Task: estimate the N12 result for substitutional iron on the ruthenium site (FeRu) (site 3 of 3) in trigonal Co5Rh2Ru3 in P3m1 (16.7% Fe) (remark: doubtful).
Answer: density of states within about 0.4 eV of the Fermi energy 1.298 states/eV per atom, spin polarisation near the Fermi level -11.66 %, net μ_spin per cell 12.51 μ_B and largest on-site spin moment 2.471 μ_B

Q: What does PBEsol give for a neutral Pd vacancy (6-fold site) in Pd5CuSe8 in I-4m2 (28-atom cell)?
A: The density of states within about 0.4 eV of the Fermi energy is 0.539 states/eV per atom.

Task: estimate the HSE06 result for Sn substituting for Ga in Fe6Ga2B in P31m (1 in 6).
Answer: density of states within about 0.4 eV of the Fermi energy 0.323 states/eV per atom, spin polarisation near the Fermi level -27.51 %, net μ_spin per cell 48.02 μ_B and largest on-site spin moment 2.990 μ_B

Task: estimate the r2SCAN result for a neutral Mg vacancy (site 2 of 3) in Sr2Mg4SnGe3 in P-4m2 (30-atom cell).
Answer: density of states within about 0.4 eV of the Fermi energy 0.341 states/eV per atom

Task: estimate the PBEsol result for substitutional zinc on the manganese site (ZnMn) in tetragonal Ni2PtMn in I-4m2 (1 in 8).
Answer: density of states within about 0.4 eV of the Fermi energy 1.245 states/eV per atom, spin polarisation near the Fermi level 9.72 % and largest on-site spin moment 3.082 μ_B

Task: estimate the r2SCAN result for tetragonal Zn3AuIr2 in P4/mmm.
Answer: density of states within about 0.4 eV of the Fermi energy 0.300 states/eV per atom

Task: estimate the PBEsol result for As substituting for Te (next to 2 Mo and 1 V) in V2WMoTe8 in Pmm2 (1 in 16).
Answer: density of states within about 0.4 eV of the Fermi energy 0.595 states/eV per atom, net μ_spin per cell 3.005 μ_B and largest on-site spin moment 1.048 μ_B

Task: estimate the rSCAN result for Ag substituting for Cu in Cu2CdGeSe2Te2 in Fmm2 (25% Ag).
Answer: density of states within about 0.4 eV of the Fermi energy 0.112 states/eV per atom

Q: What does PBEsol give for Al substituting for Si (site 5 of 5) in Sn5Ge2Si5 in P3m1 (1 in 15)?
A: The density of states within about 0.4 eV of the Fermi energy is 0.094 states/eV per atom.

Q: What does PBEsol give for B2 AlCo in Pm-3m?
A: The density of states within about 0.4 eV of the Fermi energy is 0.503 states/eV per atom.

Q: What does HSE06 give for the neutral gold vacancy (VAu) in hexagonal AlAu2Mn in P63/mmc (32-atom cell)?
A: The density of states within about 0.4 eV of the Fermi energy is 0.267 states/eV per atom, the spin polarisation near the Fermi level is -11.31 %, the net μ_spin per cell is 35.72 μ_B and the largest on-site spin moment is 4.605 μ_B.

Task: estimate the HSE06 result for substitutional titanium on the iron site (TiFe) (12-fold site) in cubic Al8Fe5 in I-43m (1 in 10).
Answer: density of states within about 0.4 eV of the Fermi energy 0.264 states/eV per atom, spin polarisation near the Fermi level -8.16 %, net μ_spin per cell 21.75 μ_B and largest on-site spin moment 2.965 μ_B

Task: estimate the HSE06 result for orthorhombic AlGa2N2As in Imm2.
Answer: density of states within about 0.4 eV of the Fermi energy 0.053 states/eV per atom

Task: estimate the LDA result for orthorhombic Ir5Zn3Cr in Imm2.
Answer: density of states within about 0.4 eV of the Fermi energy 0.779 states/eV per atom, spin polarisation near the Fermi level 18.83 % and largest on-site spin moment 1.467 μ_B

Task: estimate the PBEsol result for substitutional niobium on the tantalum site (NbTa) in orthorhombic TaB in Cmcm (1 in 14).
Answer: density of states within about 0.4 eV of the Fermi energy 0.211 states/eV per atom

Task: estimate the r2SCAN+D4 result for monoclinic Ga2CdLiBa in C2.
Answer: density of states within about 0.4 eV of the Fermi energy 0.546 states/eV per atom

Q: What does PBEsol give for substitutional silicon on the germanium site (SiGe) in trigonal Ga3PdCa3Ge2 in P31m (1 in 6)?
A: The density of states within about 0.4 eV of the Fermi energy is 0.351 states/eV per atom.

Q: What does r2SCAN+SOC give for the neutral nitrogen vacancy (VN) (site 1 of 3) in tetragonal Hf3CN2 in P4/mmm (48-atom cell)?
A: The density of states within about 0.4 eV of the Fermi energy is 0.251 states/eV per atom.

Q: What does HISS give for substitutional indium on the titanium site (InTi) in tetragonal Ti4O5 in I4/m (1 in 16)?
A: The density of states within about 0.4 eV of the Fermi energy is 0.137 states/eV per atom.

Task: estimate the r2SCAN+rVV10 result for neutral interstitial iron (Fe_{i}) in tetragonal Fe2Sr2OSe2F2 in I4/mmm (36-atom cell).
Answer: density of states within about 0.4 eV of the Fermi energy 0.193 states/eV per atom, spin polarisation near the Fermi level -97.60 %, net μ_spin per cell 34 μ_B and largest on-site spin moment 3.381 μ_B

Task: estimate the HSE12 result for trigonal Sn4S3Se2Te3 in P3m1.
Answer: density of states within about 0.4 eV of the Fermi energy 0.116 states/eV per atom

Task: estimate the mBEEF result for a neutral Al vacancy (5-fold site) in SrMgAgAl2 in Imm2 (25-atom cell).
Answer: density of states within about 0.4 eV of the Fermi energy 0.481 states/eV per atom

Task: estimate the optB88-vdW result for La2TiIr4Ge3 in P-4m2 (remark: doubtful: the average over energy may be far from the value at the Fermi level itself, and can even change the other way).
Answer: density of states within about 0.4 eV of the Fermi energy 0.672 states/eV per atom

Q: What does SOGGA11 give for neutral silver on the magnesium site (AgMg) in monoclinic Ag2Au5Mg in C2/m (32-atom cell)?
A: The density of states within about 0.4 eV of the Fermi energy is 0.288 states/eV per atom.

Task: estimate the LDA result for neutral interstitial magnesium (Mg_{i}) in orthorhombic InZn2Mg5 in Fmmm (32-atom cell).
Answer: density of states within about 0.4 eV of the Fermi energy 0.378 states/eV per atom

Task: estimate the HISS result for substitutional lanthanum on the europium site (LaEu) in tetragonal Al4IrEuSi2 in P4/mmm (1 in 4).
Answer: density of states within about 0.4 eV of the Fermi energy 0.196 states/eV per atom, spin polarisation near the Fermi level 3.19 %, net μ_spin per cell 20.85 μ_B and largest on-site spin moment 6.949 μ_B

Q: What does HSE06 give for Ga substituting for B in MoB3 in R-3m (1 in 24)?
A: The density of states within about 0.4 eV of the Fermi energy is 0.096 states/eV per atom.

Q: What does r2SCAN give for tetragonal Mg3Si2 in P4/mbm?
A: The density of states within about 0.4 eV of the Fermi energy is 0.265 states/eV per atom.

Q: What does PBEsol give for substitutional niobium on the magnesium site (Nb_{Mg}) in spinel VMg2O4 (1 in 8)?
A: The density of states within about 0.4 eV of the Fermi energy is 0.356 states/eV per atom, the spin polarisation near the Fermi level is 95.94 %, the net μ_spin per cell is 7 μ_B and the largest on-site spin moment is 1.240 μ_B.

Q: What does MS0 give for hexagonal Sn3Ni10 in P63/m?
A: The density of states within about 0.4 eV of the Fermi energy is 1.108 states/eV per atom.

Q: What does rMS-RPBEl give for neutral gold on the indium site (AuIn) (site 2 of 3) in tetragonal In3AuPd4 in P4/mmm (32-atom cell)?
A: The density of states within about 0.4 eV of the Fermi energy is 0.364 states/eV per atom.

Task: estimate the r2SCAN+SOC result for neutral titanium on the tungsten site (TiW) (next to 2 Ti and 6 W) in monoclinic W5Ti3 in C2/m (24-atom cell).
Answer: density of states within about 0.4 eV of the Fermi energy 0.975 states/eV per atom